First-principles data

When the (010) surface of LiSbSe2 (Cm) (8.4 Å film) is calculated with PBE, the calculated VBM–CBM gap is 0.21 eV. We ran PBEsol on CsCl-type ruthenium aluminide and found that its near-Fermi-level density of states (DOS, window half-width ≈ 0.4 eV) is 0.738 states/eV per atom.